HSE06 predicts that a carbon vacancy near the interface of SiO₂ with the two polar faces of 4H-SiC in model 3 (3.2 Å from interface 2 toward the 4H-SiC bulk, C face (000-1) of 4H-SiC in contact with SiO₂, Si-coordinated site, CN = 4) (remark: one site in one model) has a total spin magnetization in charge state +2 of 0.00 Bohr magnetons and a minimum silicon–silicon separation across the vacancy in the +2 charge state of 3.11 Å. HSE06 gives an isolated Ti adatom on a freestanding 2H-phase WSe₂ monolayer biaxially stretched by 4% (remark: the same atoms are lower as another defect; such sites, shapes and spins missed their lab check) a net spin polarization N_↑ − N_↓ in the +2 charge state of 2 Bohr magnetons, a dNN(Ti–Se), q = +2 of 2.56 Å, a height of titanium above the surface atomic plane of the 2D layer (charge state +2) of 1.54 Å, a QB(Ti) at q = +2 of 1.34 e, a net spin polarization N_↑ − N_↓ in the +1 charge state of 3 Bohr magnetons and a dNN(Ti–Se), q = +1 of 2.58 Å. HSE06 gives a Ga vacancy near the SiO₂/GaN interface, polar faces (GaN side of interface 2, the N-face (000-1) of GaN facing SiO₂, 3.9 Å in, 4 N neighbours) (remark: one site in one model; the defect moves or rebonds away from this site) a total spin magnetization in charge state +3 of 0.00 Bohr magnetons and a minimum nitrogen–nitrogen separation across the vacancy in the +3 charge state of 1.26 Å. HSE06 predicts that a Si dangling bond (backed by two Si and one O) with added S near the interface of SiO2 on Si0.75Ge0.25(001) strained to Si (0.8 Å into the Si0.75Ge0.25 from interface 2) (remark: one site in one model; the passivant also bonds to other atoms) has a total spin magnetization in charge state -1 of 0.00 Bohr magnetons, a nearest-neighbour distance of the S atom (S–Si), q = -1 of 2.124 Å and an intrinsic atomic orbital (IAO) partial charge of S in charge state -1 of -0.45 e.